Simulation summary

amorphous InGaZnO4, O atom (bonded to 1 In and 2 Ga; to 1 In, 1 Ga and 1 Zn without the defect; 2.82 Å from the defect) at interstitial H (charge -1; as H on metal; nearest metals Zn at 1.7 Å, In at 2.1 Å, Zn at 2.9 Å, Ga at 3.0 Å and In at 3.2 Å); r2SCAN (remark: such values missed their lab check; a learned potential made the glass; usually not the lowest form at this charge; includes a lasting rearrangement of the glass); quadrupole coupling C_Q of ¹⁷O 4.28 MHz; field-gradient asymmetry η 0.62